{"formula": "Cu₂HgSnSe₂S₂", "sg": "#5", "xc": "r²SCAN", "mass per unit volume [g cm⁻³]": 6.05, "E_hull (compound itself excluded from the hull) [meV/atom]": 20, "cohesive energy per atom [eV per atom]": 3.17, "density of states at the Fermi energy [per eV per atom]": 0.01}